Relaxed structures from a DFT study of the reaction MeOH → OMe* + H* (dissociative adsorption) on bare monoclinic WO3(001)

They can include metastable forms and reference structures, such as a clean host or a free molecule. Learned potentials proposed many of the starting structures, and made any amorphous part.

A slab (CH4O97W32), relaxed in r2SCAN+rVV10 with the first 64 atoms held:
134
Lattice="10.4162 0 0 -0.0416 10.4161 0 0 0 30" pbc="T T F"
O 4.424 1.112 6
O 9.318 1.441 6.007
O 9.612 6.32 6
O 4.089 6.649 6.007
W 4.149 1.048 7.661
W 9.277 1.123 7.662
O 8.126 4.812 7.746
O 2.88 4.854 7.699
W 4.048 6.331 7.662
W 9.336 6.256 7.661
O 2.897 10.02 7.746
O 8.067 10.062 7.699
O 2.665 2.281 7.782
O 5.561 5.127 7.781
O 7.852 7.489 7.782
O 0.332 10.335 7.781
O 7.856 2.3 8.171
O 0.109 2.528 8.24
O 5.28 2.561 8.194
O 0.368 5.108 8.168
O 2.628 7.508 8.171
O 5.297 7.737 8.24
O 0.051 7.769 8.194
O 5.555 10.316 8.168
W 1.564 3.659 8.407
W 6.673 3.763 8.408
W 6.751 8.867 8.407
W 1.444 8.971 8.408
O 9.296 0.739 9.964
O 3.805 1.02 9.976
O 4.067 5.947 9.964
O 8.992 6.228 9.976
O 1.916 3.687 10.095
O 6.723 4.072 10.104
O 7.103 8.895 10.095
O 1.494 9.28 10.104
W 4.215 0.994 11.665
W 9.344 1.102 11.664
O 0.459 2.131 11.727
O 5.624 2.179 11.666
O 8.207 2.538 11.728
O 0.05 4.708 11.725
W 9.402 6.202 11.665
W 4.115 6.31 11.664
O 5.646 7.339 11.727
O 0.395 7.387 11.666
O 2.979 7.746 11.728
O 5.237 9.916 11.725
O 3.039 2.491 12.233
O 5.211 4.751 12.222
O 2.626 5.152 12.223
O 8.226 7.699 12.233
O -0.018 9.959 12.222
O 7.813 10.36 12.223
W 1.601 3.622 12.293
W 6.707 3.693 12.293
O 7.883 5.107 12.284
W 6.788 8.83 12.293
W 1.478 8.902 12.293
O 2.654 10.315 12.284
O 4.554 1.029 13.857
O 9.432 1.367 13.868
O 9.741 6.237 13.857
O 4.203 6.575 13.868
O 6.742 3.252 13.976
O 1.201 3.589 13.989
O 1.512 8.46 13.976
O 6.386 8.798 13.987
W 9.461 0.914 15.547
W 4.153 0.989 15.548
O 3.066 4.712 15.543
W 4.233 6.123 15.547
O 8.248 9.925 15.54
O 2.716 2.12 15.596
O 8.323 4.675 15.632
O 5.744 5.084 15.614
W 9.341 6.202 15.562
O 7.912 7.343 15.605
O 3.1 9.874 15.605
O 0.512 10.291 15.617
O 7.967 2.085 16.113
O 5.289 2.491 16.105
O 0.494 5.118 16.127
O 2.743 7.29 16.116
O 0.077 7.701 16.124
O 5.674 10.333 16.118
O 0.13 2.44 16.184
W 6.819 3.511 16.173
W 1.538 3.613 16.167
O 5.324 7.647 16.183
W 1.602 8.724 16.175
W 6.724 8.828 16.175
O 9.428 0.528 17.72
O 4.225 5.747 17.717
O 3.838 0.932 17.752
O 9.044 6.172 17.754
O 1.997 3.562 17.851
O 6.835 3.858 17.877
O 7.15 8.817 17.862
O 1.677 9.12 17.868
W 4.203 0.913 19.439
W 9.491 0.852 19.413
W 4.282 6.074 19.41
O 0.182 4.673 19.453
W 9.446 6.139 19.451
O 0.461 7.327 19.478
O 0.466 2.046 19.606
O 5.607 2.095 19.649
O 5.685 7.262 19.594
O 5.339 9.911 19.638
O 8.296 2.315 19.657
O 3.115 7.547 19.684
O 2.791 5.032 20.037
O 8.017 4.973 20.034
O 0.133 9.904 20.048
O 3.069 2.329 20.114
W 1.641 3.554 20.093
O 5.349 4.709 20.078
O 8.304 7.565 20.055
O 7.985 10.241 20.102
W 6.89 3.503 20.157
W 1.655 8.693 20.15
W 6.844 8.745 20.151
O 2.817 10.193 20.166
O 1.19 3.653 21.738
O 9.927 5.986 21.669
O 6.899 3.239 21.829
O 1.569 8.349 21.801
O 6.522 8.675 21.811
H 0.042 5.195 21.877
H 8.569 7.218 22.576
H 8.189 5.48 22.712
C 8.983 6.227 22.735
H 9.514 6.196 23.684

A slab (CH4O97W32), relaxed in r2SCAN+rVV10 with the first 64 atoms held:
134
Lattice="10.4162 0 0 -0.0416 10.4161 0 0 0 30" pbc="T T F"
O 4.424 1.112 6
O 9.318 1.441 6.007
O 9.612 6.32 6
O 4.089 6.649 6.007
W 4.149 1.048 7.661
W 9.277 1.123 7.662
O 8.126 4.812 7.746
O 2.88 4.854 7.699
W 4.048 6.331 7.662
W 9.336 6.256 7.661
O 2.897 10.02 7.746
O 8.067 10.062 7.699
O 2.665 2.281 7.782
O 5.561 5.127 7.781
O 7.852 7.489 7.782
O 0.332 10.335 7.781
O 7.856 2.3 8.171
O 0.109 2.528 8.24
O 5.28 2.561 8.194
O 0.368 5.108 8.168
O 2.628 7.508 8.171
O 5.297 7.737 8.24
O 0.051 7.769 8.194
O 5.555 10.316 8.168
W 1.564 3.659 8.407
W 6.673 3.763 8.408
W 6.751 8.867 8.407
W 1.444 8.971 8.408
O 9.296 0.739 9.964
O 3.805 1.02 9.976
O 4.067 5.947 9.964
O 8.992 6.228 9.976
O 1.916 3.687 10.095
O 6.723 4.072 10.104
O 7.103 8.895 10.095
O 1.494 9.28 10.104
W 4.215 0.994 11.665
W 9.344 1.102 11.664
O 0.459 2.131 11.727
O 5.624 2.179 11.666
O 8.207 2.538 11.728
O 0.05 4.708 11.725
W 9.402 6.202 11.665
W 4.115 6.31 11.664
O 5.646 7.339 11.727
O 0.395 7.387 11.666
O 2.979 7.746 11.728
O 5.237 9.916 11.725
O 3.039 2.491 12.233
O 5.211 4.751 12.222
O 2.626 5.152 12.223
O 8.226 7.699 12.233
O -0.018 9.959 12.222
O 7.813 10.36 12.223
W 1.601 3.622 12.293
W 6.707 3.693 12.293
O 7.883 5.107 12.284
W 6.788 8.83 12.293
W 1.478 8.902 12.293
O 2.654 10.315 12.284
O 4.554 1.029 13.857
O 9.432 1.367 13.868
O 9.741 6.237 13.857
O 4.203 6.575 13.868
O 6.738 3.247 13.975
O 1.199 3.587 13.987
O 1.512 8.458 13.977
O 6.387 8.793 13.987
W 9.466 0.911 15.547
W 4.152 0.985 15.548
O 3.066 4.713 15.54
W 4.239 6.118 15.546
O 8.249 9.923 15.542
O 2.719 2.122 15.598
O 8.323 4.667 15.606
O 5.747 5.08 15.609
W 9.34 6.189 15.561
O 7.917 7.341 15.623
O 3.098 9.873 15.599
O 0.515 10.286 15.612
O 7.968 2.08 16.113
O 5.292 2.49 16.123
O 0.493 5.118 16.12
O 2.745 7.288 16.12
O 0.079 7.698 16.134
O 5.673 10.334 16.104
O 0.133 2.435 16.185
W 6.822 3.505 16.174
W 1.54 3.611 16.17
O 5.323 7.644 16.181
W 1.601 8.716 16.17
W 6.722 8.828 16.174
O 9.439 0.519 17.714
O 3.834 0.916 17.75
O 4.236 5.722 17.719
O 1.995 3.57 17.849
O 9.036 6.118 17.753
O 6.874 3.878 17.873
O 7.118 8.837 17.867
O 1.686 9.125 17.867
W 9.504 0.833 19.408
W 4.199 0.971 19.436
W 4.288 6.038 19.414
O 0.464 7.317 19.404
O 0.182 4.666 19.518
W 9.432 6.184 19.452
O 0.483 2.021 19.626
O 5.649 2.08 19.579
O 8.325 2.312 19.634
O 5.661 7.253 19.636
O 3.105 7.525 19.629
O 5.326 9.916 19.705
O 8.269 7.574 19.967
O 0.142 9.871 20.014
O 3.086 2.321 20.072
W 6.932 3.5 20.148
W 1.59 3.575 20.129
O 5.382 4.679 20.052
O 2.816 5.015 20.084
O 8.066 4.964 20.119
W 1.692 8.698 20.095
O 7.995 10.238 20.107
W 6.8 8.777 20.159
O 2.83 10.166 20.189
O 9.969 6.236 21.651
O 1.505 8.243 21.733
O 6.891 3.176 21.809
O 1.259 3.546 21.786
O 6.558 8.664 21.83
H 0.212 6.925 21.862
H 8.558 5.12 22.626
C 9.042 6.084 22.747
H 8.301 6.884 22.728
H 9.602 6.099 23.68

A slab (CH4O97W32), relaxed in r2SCAN+rVV10 with the first 64 atoms held:
134
Lattice="10.4162 0 0 -0.0416 10.4161 0 0 0 30" pbc="T T F"
O 4.424 1.112 6
O 9.318 1.441 6.007
O 9.612 6.32 6
O 4.089 6.649 6.007
W 4.149 1.048 7.661
W 9.276 1.123 7.662
O 8.126 4.812 7.746
O 2.88 4.854 7.699
W 4.048 6.331 7.662
W 9.336 6.256 7.661
O 2.897 10.02 7.746
O 8.067 10.062 7.699
O 2.665 2.281 7.782
O 5.56 5.126 7.781
O 7.852 7.489 7.782
O 0.332 10.335 7.781
O 7.856 2.3 8.171
O 0.109 2.528 8.24
O 5.28 2.56 8.194
O 0.368 5.108 8.168
O 2.628 7.508 8.171
O 5.297 7.736 8.24
O 0.051 7.768 8.194
O 5.555 10.316 8.168
W 1.564 3.659 8.407
W 6.672 3.763 8.408
W 6.751 8.867 8.407
W 1.444 8.971 8.408
O 9.296 0.739 9.964
O 3.805 1.02 9.976
O 4.067 5.947 9.964
O 8.992 6.228 9.976
O 1.916 3.687 10.095
O 6.723 4.072 10.104
O 7.103 8.895 10.095
O 1.494 9.28 10.104
W 4.214 0.994 11.665
W 9.344 1.102 11.664
O 0.459 2.131 11.727
O 5.624 2.179 11.666
O 8.207 2.538 11.728
O 0.05 4.708 11.725
W 9.402 6.202 11.665
W 4.115 6.31 11.664
O 5.646 7.339 11.727
O 0.395 7.387 11.666
O 2.978 7.746 11.728
O 5.237 9.916 11.725
O 3.039 2.491 12.233
O 5.211 4.751 12.222
O 2.626 5.152 12.223
O 8.226 7.699 12.233
O -0.018 9.959 12.222
O 7.813 10.36 12.223
W 1.601 3.622 12.293
W 6.707 3.694 12.293
O 7.883 5.107 12.284
W 6.788 8.83 12.293
W 1.478 8.902 12.293
O 2.654 10.315 12.284
O 4.554 1.029 13.857
O 9.432 1.367 13.868
O 9.741 6.237 13.857
O 4.203 6.575 13.868
O 6.739 3.25 13.978
O 1.2 3.584 13.987
O 1.507 8.456 13.975
O 6.386 8.793 13.987
W 9.465 0.911 15.546
O 3.062 4.715 15.541
W 4.235 6.12 15.547
W 9.341 6.191 15.548
O 8.253 9.922 15.539
W 4.154 0.979 15.562
O 2.731 2.132 15.625
O 8.327 4.665 15.598
O 5.743 5.079 15.614
O 7.907 7.33 15.6
O 3.093 9.874 15.605
O 0.517 10.289 15.611
O 7.974 2.082 16.118
O 5.308 2.489 16.136
O 0.487 5.126 16.103
O 2.739 7.289 16.112
O 0.063 7.698 16.125
O 5.681 10.325 16.119
O 0.136 2.436 16.183
W 6.828 3.509 16.171
W 1.536 3.618 16.174
O 5.32 7.642 16.187
W 1.591 8.714 16.174
W 6.729 8.817 16.17
O 9.46 0.516 17.718
O 4.204 5.73 17.714
O 9.025 6.118 17.75
O 3.851 0.905 17.753
O 7.184 8.779 17.849
O 1.933 3.629 17.867
O 6.914 3.917 17.868
O 1.644 9.088 17.873
W 9.513 0.837 19.412
O 5.691 2.109 19.403
W 4.27 6.048 19.408
W 9.391 6.169 19.435
W 4.252 0.964 19.45
O 5.371 9.871 19.517
O 0.473 2.046 19.63
O 8.329 2.316 19.627
O 5.668 7.23 19.622
O 0.416 7.29 19.579
O 3.091 7.521 19.634
O 0.141 4.706 19.702
O 3.084 2.362 19.968
O 5.368 4.665 20.014
W 6.913 3.494 20.093
O 2.808 5.03 20.111
O 8.273 7.524 20.074
W 1.695 8.712 20.15
W 6.788 8.778 20.132
O 0.15 9.891 20.053
O 2.836 10.172 20.12
O 8.003 10.222 20.088
W 1.623 3.562 20.159
O 8.058 4.956 20.189
O 4.784 1.024 21.65
O 6.729 3.037 21.731
O 1.373 3.449 21.829
O 1.657 8.386 21.81
O 6.449 8.748 21.787
H 5.439 1.717 21.861
H 3.344 10.312 22.632
C 3.855 0.869 22.744
H 3.102 1.657 22.714
H 4.41 0.903 23.679

A slab (CH4O97W32), relaxed in r2SCAN+rVV10 with the first 64 atoms held:
134
Lattice="10.4162 0 0 -0.0416 10.4161 0 0 0 30" pbc="T T F"
O 4.424 1.112 6
O 9.318 1.441 6.007
O 9.612 6.32 6
O 4.089 6.649 6.007
W 4.149 1.048 7.661
W 9.277 1.123 7.662
O 8.126 4.812 7.746
O 2.88 4.854 7.699
W 4.048 6.331 7.662
W 9.336 6.256 7.661
O 2.897 10.02 7.746
O 8.067 10.062 7.699
O 2.665 2.281 7.782
O 5.561 5.127 7.781
O 7.852 7.489 7.782
O 0.332 10.335 7.781
O 7.856 2.3 8.171
O 0.109 2.528 8.24
O 5.28 2.561 8.194
O 0.368 5.108 8.168
O 2.628 7.508 8.171
O 5.297 7.737 8.24
O 0.051 7.769 8.194
O 5.555 10.316 8.168
W 1.564 3.659 8.407
W 6.673 3.763 8.408
W 6.751 8.867 8.407
W 1.444 8.971 8.408
O 9.296 0.739 9.964
O 3.805 1.02 9.976
O 4.067 5.947 9.964
O 8.992 6.228 9.976
O 1.916 3.687 10.095
O 6.723 4.072 10.104
O 7.103 8.895 10.095
O 1.494 9.28 10.104
W 4.215 0.994 11.665
W 9.344 1.102 11.664
O 0.459 2.131 11.727
O 5.624 2.179 11.666
O 8.207 2.538 11.728
O 0.05 4.708 11.725
W 9.402 6.202 11.665
W 4.115 6.31 11.664
O 5.646 7.339 11.727
O 0.395 7.387 11.666
O 2.979 7.746 11.728
O 5.237 9.916 11.725
O 3.039 2.491 12.233
O 5.211 4.751 12.222
O 2.626 5.152 12.223
O 8.226 7.699 12.233
O -0.018 9.959 12.222
O 7.813 10.36 12.223
W 1.601 3.622 12.293
W 6.707 3.693 12.293
O 7.883 5.107 12.284
W 6.788 8.83 12.293
W 1.478 8.902 12.293
O 2.654 10.315 12.284
O 4.554 1.029 13.857
O 9.432 1.367 13.868
O 9.741 6.237 13.857
O 4.203 6.575 13.868
O 6.734 3.236 13.972
O 1.198 3.576 13.985
O 1.496 8.44 13.975
O 6.387 8.785 13.986
W 9.458 0.907 15.545
W 4.164 0.978 15.543
O 3.077 4.688 15.518
W 4.232 6.101 15.541
O 3.115 9.847 15.532
O 8.249 9.919 15.529
O 2.712 2.092 15.584
O 8.329 4.655 15.602
O 5.754 5.073 15.59
W 9.35 6.17 15.586
O 7.94 7.339 15.633
O 0.513 10.282 15.591
O 7.961 2.076 16.106
O 5.279 2.481 16.121
O 0.521 5.104 16.114
O 2.756 7.282 16.109
W 1.633 8.737 16.122
O 5.676 10.325 16.091
O 0.131 2.426 16.189
W 6.814 3.503 16.159
W 1.55 3.586 16.165
O 5.334 7.627 16.181
O 0.112 7.684 16.198
W 6.725 8.811 16.164
O 9.425 0.524 17.707
O 3.795 0.825 17.711
O 4.223 5.697 17.689
O 2.036 3.526 17.835
O 9.085 6.057 17.775
O 1.724 9.182 17.816
O 6.838 3.87 17.855
O 7.123 8.843 17.854
H 0.379 7.488 18.149
O 0.472 7.328 19.107
W 4.212 0.844 19.387
W 9.462 0.871 19.399
W 4.244 6.073 19.374
O 5.649 2.007 19.464
O 0.209 4.55 19.469
O 3.077 7.512 19.514
O 0.512 1.96 19.636
O 8.311 2.312 19.596
W 9.403 5.936 19.554
O 5.659 7.2 19.599
O 5.316 9.848 19.635
O 8.264 7.535 19.898
W 1.634 8.726 20.044
O 0.111 9.841 20.018
O 3.149 2.264 20.077
W 6.77 3.431 20.116
W 1.686 3.486 20.133
O 5.32 4.635 20.057
O 7.965 4.886 20.059
O 2.807 4.987 20.069
W 6.886 8.697 20.128
O 7.989 10.227 20.106
O 2.814 10.144 20.185
O 9.911 6.241 21.339
O 1.539 8.171 21.634
O 6.77 3.054 21.763
O 1.323 3.478 21.779
O 6.573 8.589 21.789
H 9.381 8.006 22.262
C 9.504 6.944 22.488
H 8.547 6.54 22.83
H 10.261 6.829 23.261

A slab (CH4O97W32), relaxed in r2SCAN+rVV10 with the first 64 atoms held:
134
Lattice="10.4162 0 0 -0.0416 10.4161 0 0 0 30" pbc="T T F"
O 4.424 1.112 6
O 9.318 1.441 6.007
O 9.612 6.32 6
O 4.089 6.649 6.007
W 4.149 1.048 7.661
W 9.277 1.123 7.662
O 8.126 4.812 7.746
O 2.88 4.854 7.699
W 4.048 6.331 7.662
W 9.336 6.256 7.661
O 2.897 10.02 7.746
O 8.067 10.062 7.699
O 2.665 2.281 7.782
O 5.561 5.127 7.781
O 7.852 7.489 7.782
O 0.332 10.335 7.781
O 7.856 2.3 8.171
O 0.109 2.528 8.24
O 5.28 2.561 8.194
O 0.368 5.108 8.168
O 2.628 7.508 8.171
O 5.297 7.737 8.24
O 0.051 7.769 8.194
O 5.555 10.316 8.168
W 1.564 3.659 8.407
W 6.673 3.763 8.408
W 6.751 8.867 8.407
W 1.444 8.971 8.408
O 9.296 0.739 9.964
O 3.805 1.02 9.976
O 4.067 5.947 9.964
O 8.992 6.228 9.976
O 1.916 3.687 10.095
O 6.723 4.072 10.104
O 7.103 8.895 10.095
O 1.494 9.28 10.104
W 4.215 0.994 11.665
W 9.344 1.102 11.664
O 0.459 2.131 11.727
O 5.624 2.179 11.666
O 8.207 2.538 11.728
O 0.05 4.708 11.725
W 9.402 6.202 11.665
W 4.115 6.31 11.664
O 5.646 7.339 11.727
O 0.395 7.387 11.666
O 2.979 7.746 11.728
O 5.237 9.916 11.725
O 3.039 2.491 12.233
O 5.211 4.751 12.222
O 2.626 5.152 12.223
O 8.226 7.699 12.233
O -0.018 9.959 12.222
O 7.813 10.36 12.223
W 1.601 3.622 12.293
W 6.707 3.693 12.293
O 7.883 5.107 12.284
W 6.788 8.83 12.293
W 1.478 8.902 12.293
O 2.654 10.315 12.284
O 4.554 1.029 13.857
O 9.432 1.367 13.868
O 9.741 6.237 13.857
O 4.203 6.575 13.868
O 6.739 3.243 13.973
O 1.191 3.585 13.986
O 1.512 8.455 13.974
O 6.384 8.795 13.986
W 9.466 0.912 15.546
W 4.157 0.975 15.543
O 3.076 4.704 15.528
W 4.24 6.126 15.546
O 8.248 9.922 15.529
O 2.702 2.101 15.554
O 8.323 4.66 15.618
O 5.748 5.086 15.603
W 9.343 6.187 15.584
O 7.918 7.336 15.626
O 3.106 9.862 15.582
O 0.513 10.288 15.603
O 7.957 2.074 16.11
O 5.273 2.496 16.094
W 1.567 3.59 16.13
O 0.501 5.089 16.129
O 2.745 7.284 16.116
O 0.087 7.695 16.132
O 5.672 10.338 16.111
O 0.126 2.436 16.193
W 6.814 3.502 16.157
O 5.325 7.65 16.174
W 1.604 8.72 16.167
W 6.73 8.828 16.163
O 9.42 0.504 17.708
O 3.791 0.957 17.721
O 4.229 5.751 17.707
O 2.035 3.522 17.817
O 9.082 6.129 17.781
O 1.704 9.162 17.848
O 6.827 3.854 17.859
O 7.127 8.844 17.854
H 10.263 4.178 18.382
O 0.098 4.527 19.248
W 9.498 0.844 19.398
W 4.2 0.944 19.398
W 4.284 6.063 19.403
O 0.522 7.356 19.359
O 0.512 2.001 19.547
W 9.441 6.31 19.545
O 5.626 2.058 19.568
O 8.336 2.34 19.618
O 5.694 7.234 19.603
O 5.271 9.881 19.576
O 3.141 7.573 19.677
O 5.288 4.659 20.046
O 7.954 5.01 20.005
O 2.723 5.064 19.997
O 8.279 7.672 19.96
O 0.101 9.876 20.032
O 3.118 2.36 20.127
W 1.679 3.522 20.071
W 6.919 3.534 20.113
W 1.689 8.716 20.123
W 6.77 8.815 20.125
O 7.935 10.282 20.088
O 2.798 10.243 20.169
O 9.908 6.004 21.341
O 1.202 3.58 21.69
O 6.883 3.213 21.776
O 1.564 8.334 21.761
O 6.461 8.721 21.784
H 9.2 4.365 22.372
C 9.457 5.412 22.536
H 8.57 5.949 22.885
H 10.249 5.474 23.281

A slab (CH4O97W32), relaxed in r2SCAN+rVV10 with the first 64 atoms held:
134
Lattice="10.4162 0 0 -0.0416 10.4161 0 0 0 30" pbc="T T F"
O 4.424 1.112 6
O 9.318 1.441 6.007
O 9.612 6.32 6
O 4.089 6.649 6.007
W 4.149 1.048 7.661
W 9.277 1.123 7.662
O 8.126 4.812 7.746
O 2.88 4.854 7.699
W 4.048 6.331 7.662
W 9.336 6.256 7.661
O 2.897 10.02 7.746
O 8.067 10.062 7.699
O 2.665 2.281 7.782
O 5.561 5.127 7.781
O 7.852 7.489 7.782
O 0.332 10.335 7.781
O 7.856 2.3 8.171
O 0.109 2.528 8.24
O 5.28 2.561 8.194
O 0.368 5.108 8.168
O 2.628 7.508 8.171
O 5.297 7.737 8.24
O 0.051 7.769 8.194
O 5.555 10.316 8.168
W 1.564 3.659 8.407
W 6.673 3.763 8.408
W 6.751 8.867 8.407
W 1.444 8.971 8.408
O 9.296 0.739 9.964
O 3.805 1.02 9.976
O 4.067 5.947 9.964
O 8.992 6.228 9.976
O 1.916 3.687 10.095
O 6.723 4.072 10.104
O 7.103 8.895 10.095
O 1.494 9.28 10.104
W 4.215 0.994 11.665
W 9.344 1.102 11.664
O 0.459 2.131 11.727
O 5.624 2.179 11.666
O 8.207 2.538 11.728
O 0.05 4.708 11.725
W 9.402 6.202 11.665
W 4.115 6.31 11.664
O 5.646 7.339 11.727
O 0.395 7.387 11.666
O 2.979 7.746 11.728
O 5.237 9.916 11.725
O 3.039 2.491 12.233
O 5.211 4.751 12.222
O 2.626 5.152 12.223
O 8.226 7.699 12.233
O -0.018 9.959 12.222
O 7.813 10.36 12.223
W 1.601 3.622 12.293
W 6.707 3.693 12.293
O 7.883 5.107 12.284
W 6.788 8.83 12.293
W 1.478 8.902 12.293
O 2.654 10.315 12.284
O 4.554 1.029 13.857
O 9.432 1.367 13.868
O 9.741 6.237 13.857
O 4.203 6.575 13.868
O 6.734 3.236 13.972
O 1.197 3.576 13.985
O 1.495 8.44 13.975
O 6.386 8.785 13.986
W 9.458 0.907 15.545
W 4.163 0.979 15.544
O 3.076 4.688 15.517
W 4.232 6.101 15.541
O 3.114 9.848 15.533
O 8.248 9.92 15.529
O 2.712 2.093 15.584
O 8.329 4.657 15.602
O 5.753 5.073 15.591
W 9.35 6.171 15.586
O 7.94 7.34 15.633
O 0.512 10.281 15.592
O 7.961 2.077 16.105
O 5.28 2.48 16.122
O 0.52 5.105 16.115
O 2.756 7.282 16.108
W 1.633 8.737 16.123
O 5.675 10.324 16.093
O 0.131 2.426 16.19
W 6.815 3.503 16.159
W 1.549 3.587 16.165
O 5.335 7.626 16.182
O 0.112 7.684 16.198
W 6.725 8.811 16.164
O 9.424 0.522 17.708
O 3.791 0.828 17.711
O 4.221 5.696 17.689
O 2.035 3.528 17.835
O 9.081 6.059 17.776
O 1.726 9.179 17.816
O 6.842 3.868 17.856
O 7.124 8.843 17.853
H 0.375 7.49 18.152
O 0.469 7.329 19.109
W 4.207 0.846 19.387
W 9.469 0.862 19.401
W 4.251 6.063 19.377
O 5.645 2.007 19.468
O 0.204 4.552 19.471
O 3.077 7.508 19.526
O 0.508 1.963 19.632
O 8.311 2.31 19.606
W 9.398 5.939 19.555
O 5.656 7.202 19.594
O 5.312 9.849 19.631
O 8.259 7.536 19.9
W 1.643 8.717 20.047
O 0.112 9.838 20.011
O 3.144 2.266 20.076
W 6.78 3.422 20.117
W 1.683 3.49 20.133
O 5.321 4.631 20.05
O 7.96 4.889 20.063
O 2.803 4.989 20.072
W 6.882 8.702 20.127
O 7.986 10.229 20.108
O 2.811 10.145 20.188
O 9.909 6.244 21.34
O 1.535 8.175 21.64
O 6.766 3.054 21.766
O 1.318 3.478 21.78
O 6.563 8.593 21.787
H 9.382 8.009 22.267
C 9.495 6.945 22.488
H 8.532 6.546 22.819
H 10.245 6.821 23.268

A slab (CH4O97W32), relaxed in r2SCAN+rVV10 with the first 64 atoms held:
134
Lattice="10.4162 0 0 -0.0416 10.4161 0 0 0 30" pbc="T T F"
O 4.424 1.112 6
O 9.318 1.441 6.007
O 9.612 6.32 6
O 4.089 6.649 6.007
W 4.149 1.048 7.661
W 9.276 1.123 7.662
O 8.126 4.812 7.746
O 2.88 4.854 7.699
W 4.048 6.331 7.662
W 9.336 6.256 7.661
O 2.897 10.02 7.746
O 8.067 10.062 7.699
O 2.665 2.281 7.782
O 5.56 5.126 7.781
O 7.852 7.489 7.782
O 0.332 10.335 7.781
O 7.856 2.3 8.171
O 0.109 2.528 8.24
O 5.28 2.56 8.194
O 0.368 5.108 8.168
O 2.628 7.508 8.171
O 5.297 7.736 8.24
O 0.051 7.768 8.194
O 5.555 10.316 8.168
W 1.564 3.659 8.407
W 6.672 3.763 8.408
W 6.751 8.867 8.407
W 1.444 8.971 8.408
O 9.296 0.739 9.964
O 3.805 1.02 9.976
O 4.067 5.947 9.964
O 8.992 6.228 9.976
O 1.916 3.687 10.095
O 6.723 4.072 10.104
O 7.103 8.895 10.095
O 1.494 9.28 10.104
W 4.214 0.994 11.665
W 9.344 1.102 11.664
O 0.459 2.131 11.727
O 5.624 2.179 11.666
O 8.207 2.538 11.728
O 0.05 4.708 11.725
W 9.402 6.202 11.665
W 4.115 6.31 11.664
O 5.646 7.339 11.727
O 0.395 7.387 11.666
O 2.978 7.746 11.728
O 5.237 9.916 11.725
O 3.039 2.491 12.233
O 5.211 4.751 12.222
O 2.626 5.152 12.223
O 8.226 7.699 12.233
O -0.018 9.959 12.222
O 7.813 10.36 12.223
W 1.601 3.622 12.293
W 6.707 3.694 12.293
O 7.883 5.107 12.284
W 6.788 8.83 12.293
W 1.478 8.902 12.293
O 2.654 10.315 12.284
O 4.554 1.029 13.857
O 9.432 1.367 13.868
O 9.741 6.237 13.857
O 4.203 6.575 13.868
O 6.736 3.235 13.972
O 1.195 3.579 13.985
O 1.499 8.44 13.975
O 6.383 8.787 13.986
W 9.462 0.904 15.544
W 4.161 0.988 15.543
O 3.074 4.69 15.517
W 4.237 6.099 15.54
O 3.115 9.851 15.538
O 8.247 9.92 15.528
O 2.708 2.098 15.58
O 8.329 4.659 15.606
O 5.756 5.072 15.589
W 9.347 6.18 15.586
O 7.936 7.344 15.627
O 0.515 10.281 15.59
O 7.963 2.073 16.106
O 5.28 2.484 16.118
O 0.515 5.109 16.117
O 2.757 7.279 16.111
W 1.639 8.735 16.124
O 5.671 10.327 16.094
O 0.129 2.427 16.188
W 6.823 3.501 16.159
W 1.543 3.593 16.164
O 5.333 7.626 16.182
O 0.112 7.688 16.195
W 6.72 8.816 16.162
O 9.431 0.515 17.707
O 3.784 0.849 17.713
O 4.231 5.684 17.688
O 2.026 3.536 17.834
O 9.069 6.078 17.773
O 1.731 9.175 17.818
O 6.848 3.858 17.857
O 7.119 8.85 17.851
H 0.37 7.501 18.154
O 0.466 7.333 19.11
W 9.5 0.821 19.404
W 4.188 0.865 19.391
W 4.284 6.023 19.38
O 5.634 2.017 19.491
O 0.18 4.564 19.467
O 3.091 7.512 19.549
O 0.496 1.974 19.627
O 8.32 2.31 19.637
W 9.378 5.96 19.554
O 5.648 7.213 19.585
O 5.295 9.863 19.627
O 8.249 7.559 19.899
O 5.321 4.621 20.033
W 1.688 8.684 20.041
O 0.112 9.825 19.991
O 3.125 2.287 20.072
W 6.829 3.388 20.12
W 1.662 3.513 20.126
O 7.937 4.914 20.059
O 2.786 5.01 20.063
W 6.863 8.719 20.121
O 7.971 10.247 20.099
O 2.796 10.162 20.19
O 9.894 6.258 21.338
O 1.534 8.18 21.644
O 6.78 3.067 21.778
O 1.299 3.501 21.773
O 6.546 8.611 21.781
H 9.365 8.023 22.26
C 9.492 6.962 22.488
H 8.539 6.556 22.837
H 10.255 6.851 23.257
